First-principles data

AuFPbTe (P4/nmm) by GGA-PBEsol -> lowest optical phonon at the zone centre (negative if imaginary) -30.55 cm⁻¹
C12H4Br4O2 (P21/c), at a pressure of 2 GPa by PET-OMAD-S+D3(BJ) (machine-learned potential) -> lowest optical phonon at the zone centre (negative if imaginary) 43.26 cm⁻¹
HfO8P2Sr (P-3) by GGA-PBEsol -> lowest optical phonon at the zone centre (negative if imaginary) -46.91 cm⁻¹, onset of strong absorption (10 per μm) 5.360 eV, reflectance at 589 nm 8.485 %, refractive index at 589 nm 1.822, extinction coefficient at 589 nm 0.000, refractive index at 193 nm 1.817
CoCuRuTa (Pmmm) by MACE-MPA-0 (machine-learned potential) -> lowest optical phonon at the zone centre (negative if imaginary) 111.3 cm⁻¹
GaIn3P4 (Amm2), ε_biax = +2.25% in the (001) plane, all other strains zero by GGA-PBEsol -> lowest optical phonon at the zone centre (negative if imaginary) 54.56 cm⁻¹
gray As (R-3m), -1% uniaxial strain along [1-100] by rVV10 -> lowest optical phonon at the zone centre (negative if imaginary) 179.8 cm⁻¹
Zr8Ru3Pd (P4/mmm) by GGA-PBEsol -> lowest optical phonon at the zone centre (negative if imaginary) 42.51 cm⁻¹
Gd2HgPtAl8Ge4 (C2/m) by SevenNet-l3i5 (machine-learned potential) -> lowest optical phonon at the zone centre (negative if imaginary) 33.47 cm⁻¹
Br4Cs2F2Pb (I4/mmm) by PET-MAD-S 1.6 (machine-learned potential) -> lowest optical phonon at the zone centre (negative if imaginary) -38.07 cm⁻¹
Al4As3In2Sb3 (P3m1) by PET-OMAD-S+D3(BJ) (machine-learned potential) -> lowest optical phonon at the zone centre (negative if imaginary) 26.80 cm⁻¹
Fe3Pb (P63/mmc) by SevenNet-0 (machine-learned potential) -> lowest optical phonon at the zone centre (negative if imaginary) 62.19 cm⁻¹
C2OsU2 (I4/mmm), +1.2% (001) biaxial strain by r²SCAN (remark: doubtful) -> lowest optical phonon at the zone centre (negative if imaginary) 94.44 cm⁻¹
CoNiAl (P3m1) by r²SCAN (remark: doubtful) -> lowest optical phonon at the zone centre (negative if imaginary) 72.99 cm⁻¹
Cu5PbZn4 (P4/mmm) by GGA-PBEsol -> lowest optical phonon at the zone centre (negative if imaginary) 34.76 cm⁻¹
Hf2N6NbV3 (P3m1) by MACE-MPA-0 (machine-learned potential) -> lowest optical phonon at the zone centre (negative if imaginary) 61.37 cm⁻¹
As2ILaO4 (P4/mmm) by MACE-MPA-0 (machine-learned potential) -> lowest optical phonon at the zone centre (negative if imaginary) -259.2 cm⁻¹
Cr3W4 (R-3m) by SevenNet-0 (machine-learned potential) -> lowest optical phonon at the zone centre (negative if imaginary) 69.02 cm⁻¹
Al10AsN8P (C222) by PET-MAD-S 1.6 (machine-learned potential) -> lowest optical phonon at the zone centre (negative if imaginary) 122.7 cm⁻¹
Nb10Si7 (P-31m) by PET-OMat-S (machine-learned potential) -> lowest optical phonon at the zone centre (negative if imaginary) 114.2 cm⁻¹
Mg2O3Zn (I4/mmm), -1% (100) biaxial strain by GGA-PBEsol -> lowest optical phonon at the zone centre (negative if imaginary) 160.2 cm⁻¹, mean electronic relative permittivity 3.810, long-wavelength refractive index (mean over directions) 1.952
Co4InPt (P-6m2) by MACE-MPA-0 (machine-learned potential) -> lowest optical phonon at the zone centre (negative if imaginary) -72.83 cm⁻¹
PtRh5 (Cmmm) by GGA-PBEsol -> lowest optical phonon at the zone centre (negative if imaginary) 138.0 cm⁻¹
orthorhombic Se2Si, -1.5% (001) biaxial strain by rev-vdW-DF2 -> lowest optical phonon at the zone centre (negative if imaginary) 60.16 cm⁻¹
CdTa2 (Fmmm) by SG4 -> lowest optical phonon at the zone centre (negative if imaginary) 60.78 cm⁻¹